Q: What does r2SCAN+rVV10 give for a gain peak (mostly the Si-H stretch of SiH bonded to two N and O) in the infrared difference spectrum (after less before, reacting groups only, field normal to the surface, 20 cm-1 line width) of the step Hf-O-H* + SiH(NMe2)3 → Hf-O-SiH(NMe2)2* + HNMe2 (earlier: HfCl4 binds at O-H and loses Cl as HCl, then H2O replaces the grafted group's Cl with OH, releasing HCl (three times)) on SiO₂(101) (α-cristobalite, 4.9 single silanols/nm²) (1.6 nm² cell) (remark: not checked against measurements; the product may have lower forms)?
A: The increase in infrared intensity per cell (equivalent single line of the same height) is 55 km/mol.

Task: estimate the r2SCAN+rVV10 result for a gain peak (mostly the antisymmetric C-H stretch of CH3 bonded to Si) in the infrared difference spectrum (after less before, reacting groups only, field normal to the surface, 20 cm-1 line width) of the step SiMe3(NMe2) → SiMe3* + NMe2* on bare β-Ga2O3(010) (1.4 nm² cell) (remark: not checked against measurements; the product may have lower forms).
Answer: increase in infrared intensity per cell (equivalent single line of the same height) 19 km/mol

Q: What does r2SCAN+rVV10 give for a gain peak (mostly the Ge-H stretch of GeH bonded to Ge and two Si) in the infrared difference spectrum (after less before, reacting groups only, field normal to the surface, 20 cm-1 line width) of the step BH3(g) → BH2* + H* (at two bonded surface atoms (bare Ge and bare Ge)) on Si(110) surface with all other sites capped by H (1.3 nm² cell) (remark: not checked against measurements; the product may have lower forms)?
A: The increase in infrared intensity per cell (equivalent single line of the same height) is 10 km/mol.

Task: estimate the r2SCAN+rVV10 result for a gain peak (mostly the symmetric N-H stretch of weakly hydrogen-bonded NH2 bonded to two Mo) in the infrared difference spectrum (after less before, reacting groups only, field normal to the surface, 20 cm-1 line width) of the step NH3 → NH2* + H* (NH3 dissociates at a bond to H) on Mo(110) with a (2×1) half-layer of O in threefold hollows (1.1 nm² cell) (remark: not checked against measurements; the product may have lower forms).
Answer: increase in infrared intensity per cell (equivalent single line of the same height) 6.7 km/mol

Task: estimate the r2SCAN+rVV10 result for a gain peak (mostly the O-H stretch of weakly hydrogen-bonded OH bonded to three Zn) in the infrared difference spectrum (after less before, reacting groups only, field normal to the surface, 20 cm-1 line width) of the step O-H* + MoO2Cl2 → O-MoO2Cl* + HCl on hydroxylated wurtzite ZnO(0001), with 5.6 bridging OH per nm² (1.1 nm² cell) (remark: not checked against measurements; the slab has an unscreened polarization field; the product may have lower forms).
Answer: increase in infrared intensity per cell (equivalent single line of the same height) 9.1 km/mol

Q: What does r2SCAN+rVV10 give for a gain peak (mostly the scissor of CH2 bonded to C and Si) in the infrared difference spectrum (after less before, reacting groups only, field normal to the surface, 20 cm-1 line width) of the step O-H* + Si(nPr)Cl3 → O-Si(nPr)Cl2* + HCl on hydroxylated α-Al₂O₃(0001) (15.3 bridging OH/nm²) (1.4 nm² cell) (remark: not checked against measurements; the product may have lower forms)?
A: The increase in infrared intensity per cell (equivalent single line of the same height) is 1.3 km/mol.

Task: estimate the r2SCAN+rVV10 result for a gain peak (mostly the antisymmetric C-H stretch of CH3 bonded to C) in the infrared difference spectrum (after less before, reacting groups only, field normal to the surface, 20 cm-1 line width) of the step ZnEt2 → ZnEt* + Et* on Ru(0001), with a quarter layer of O in hcp hollows (2×2) (1.0 nm² cell) (remark: not checked against measurements; the product may have lower forms).
Answer: increase in infrared intensity per cell (equivalent single line of the same height) 20 km/mol

Q: What does r2SCAN+rVV10 give for a gain peak (mostly the Mo-N stretch of N bonded to Mo and Si) in the infrared difference spectrum (after less before, reacting groups only, field normal to the surface, 20 cm-1 line width) of the step N-H* + MoF6 → N-MoF5* + HF on β-Si3N4(0001) with 6.0 NH2 and 6.0 NH per nm² (1.5 nm² cell) (remark: not checked against measurements; other bonds also changed, which the equation doesn't show; the product may have lower forms)?
A: The increase in infrared intensity per cell (equivalent single line of the same height) is 200 km/mol.